{"formula": "Cu11Zn4GeSe16", "sg": "R3m", "case": "wavelength: 555, thickness: 200", "xc": "r2SCAN, from the optical spectrum", "Drude plasma frequency [eV]": 2.03}
{"formula": "HfFe3", "sg": "P63/mmc", "xc": "DFT (r2SCAN)", "max. atomic moment [μB]": 2.64, "μ_0M [T]": 1.27, "magnitude of the spin polarisation of the Fermi-level density of states [%]": 2, "min(E_non-FM) − E_FM [meV per magnetic atom]": 80}
{"formula": "Mo3C2", "sg": "Fddd", "xc": "isotropic Eliashberg theory in r2SCAN", "superconducting transition temperature from isotropic Eliashberg theory [K]": 16.1, "experimental value": "Mo3C2 (complex hexagonal, P63/mmc): superconducting temperature 9 K (transition midpoint, quenched, sensitive to quench severity)"}
{"formula": "WMo3Se2S6", "sg": "P3m1", "xc": "HSE06+D3", "formation energy from the elements [eV atom⁻¹]": -0.9}
{"formula": "Ca2SnO4", "sg": "P-62m", "xc": "r2SCAN, harmonic", "r2SCAN-calculated lowest optical vibrational frequency at Γ (minus sign for imaginary modes) [cm-1]": 95, "ω_max(Γ) (r2SCAN, no LO-TO splitting) [cm-1]": 655, "lowest phonon frequency at cell-doubling wave vectors from r2SCAN (negative values denote imaginary modes) [cm-1]": 64, "r2SCAN most negative phonon frequency (0 if no imaginary modes) [cm-1]": 0, "maximum phonon frequency (r2SCAN) [cm-1]": 670, "r²SCAN mean phonon frequency [cm-1]": 325}
{"formula": "Ag2HgSnTe2Se2", "sg": "C2", "case": "(110) face", "xc": "r2SCAN+rVV10", "γ_surf [J/m2]": 0.4}
{"formula": "ZnWN2", "sg": "P63mc", "xc": "hybrid DFT (HSE06)", "formation energy from the elements [eV atom⁻¹]": -0.3}
{"formula": "Pd2TeSe2", "sg": "R-3m", "xc": "rev-vdW-DF2", "atomic volume [Å³/atom]": 21}